| Compound | Space group | Method | Result |
|---|---|---|---|
| CsF6H3Pb | R-3, No. 148 | r²SCAN | electron mass (in the ab plane) 1.4 m_e; electron mass (along c) 1.8 m_e |
| BiCaMgO4 | Imma, No. 74 | r²SCAN | states at Fermi level with spin-orbit coupling 0.23 per eV per atom |
| RbPH | P1 | r2SCAN+rVV10 | electrons per atom (filled shells, Rb 4p) 6.0; band centre from the valence band top (filled shells, Rb 4p) -11.29 eV; electrons per atom (filled shells, P 3p) 4.0; band centre from the valence band top (filled shells, P 3p) -2.14 eV; electrons per atom (filled shells, H 1s) 1.0; band centre from the valence band top (filled shells, H 1s) -5.76 eV |
| ClCsO24Se8V4 | I4, No. 79 | r2SCAN+U | hole mass (in the ab plane) 22 m_e; hole mass (along c) 41 m_e |